fluorinated bixbyite-type Y2O3(111) with 3.1 F atoms/nm² in bridge sites, surface Y atom (bonded to 5 O and F, and to Cl of the adsorbate; 1.4 Å below the adsorbate-free surface's top heavy atom; one of 2 alike) beside reacted MoO2Cl2 (split into ClMoO2 (on O and Y) and Cl (on Y)), coverage 0.52 per nm²
functional: HSE06 ΔSCF on r2SCAN+rVV10 geometries
remark: its lab check passed, but had no case like this; its calibration, in a metal, may not carry over; other products may be lower; less sure for a transition metal in a compound
Y 3d5/2 BE (vs. E_vac of the adsorbate-free surface, one-point calibration to experiment): 161.70 eV

TiN(113) in #225, unreconstructed, vicinal to Ti-ended (111), second lowest-energy edge termination in PBEsol at midway chemical potentials, whose least coordinated atom is Ti with 3 neighbours, with 0.33 more N atoms per period than the crystal and its terraces would have
functional: PBEsol
remark: not checked against measurements
work function Φ: 3.37 eV
experimental value: TiN (Fm-3m): work function = 4.7 eV

the reaction CH3CH2I* → CH3CHI* + H* on Rh(111) precovered with 2.5 Me-amd per nm², 1.57 nm² cell, Me-amd: N,N'-dimethylacetamidinate
functional: harmonic transition-state theory on r2SCAN+rVV10//rev-vdW-DF2
remark: the same calculation in rev-vdW-DF2 missed its lab check on clean surfaces' barriers; the barrier may be too high, as the path starts above the reactants' lowest state; the slab's lower magnetic state isn't used
lg(k_fwd/s⁻¹) at 200 °C: 2.3
lg(k_fwd/s⁻¹) at 300 °C: 3.9
lg(k_fwd/s⁻¹) at 400 °C: 5.0
log₁₀(k_−1/s⁻¹), reverse step, per site with θ = 1 for each reacting adsorbate, T = 300 °C: 6.9

Si-C bond cleavage of the SiF3-C6H5 cluster by the OH⁻ anion in aqueous solution (pristine or plasma-exposed low-k film model), 3 further explicit waters, etchant at 1 mol/L, associative path
functional: ωB97M-V/SMD//B3LYP-D4
remark: this method missed its lab check
Δ‡G at 25 °C (greatest increase from the reactants or any preceding local minimum): 131.9 kJ mol⁻¹
lg(k/s⁻¹) per bond from Eyring theory at 25 °C and c(etchant) = 1 mol/L: -10.3
log_10 of the per-bond second-order Eyring rate constant (M⁻¹ s⁻¹) at 25 °C in the dilute limit: 1.3

EtSH adsorbed on fluorinated wurtzite ZnO(0001), with 5.6 bridging F per nm², coverage 0.92 per nm², intact
functional: r2SCAN+rVV10
remark: not checked against measurements; the slab has an unscreened polarization field; a bond of the surface opens
adsorption energy E_ads (negative = exothermic): -1.19 eV

2H-AlN, Sb at the N position (Sb_N), charge -1, spin 1/2, about Cs symmetry, nucleus: Al with 3 N at 1.92 to 1.93 Å, 1 Sb at 2.41 Å and 2 Al at 2.61 to 2.63 Å, with the most spin
functional: DD-PBE0 on HSE06 geometries
quadrupole coupling constant CQ(²⁷Al): -6.38 MHz
Voronoi atomic spin population ρ: 0.294 electrons

*NH3 → *NH2 + *H on CO*-precovered Mo(321), 9.0 CO* nm⁻², 1.11 nm² cell
functional: harmonic transition-state theory on rev-vdW-DF2
remark: this method missed its lab check on clean surfaces' barriers; the layer has a lower arrangement that the search missed; the search may have missed a lower arrangement of the layer
lg(k_fwd/s⁻¹) at 200 °C: 1.0
lg(k_fwd/s⁻¹) at 300 °C: 3.0
lg(k_fwd/s⁻¹) at 400 °C: 4.4

rearranged form of bare C54-TiSi2(001), after adsorbing 0.6 F per nm², reaction HF(g) → F(surface) + 1/2 H2(g), 1.57 nm² cell
functional: r2SCAN+rVV10
remark: not checked against measurements; a rebuilt layer, which a real surface needn't reach
ΔEr averaged over coverage from 0 to this value: -1.96 eV